Compound	Space group	Functional	Density [g/cm^3]	Formation energy with respect to competing phases [meV per atom]	Fermi-level density of states [per eV per atom]
CoPd5Pb2Bi2Se4	C2	DFT (PBEsol)	9.86	40	0.44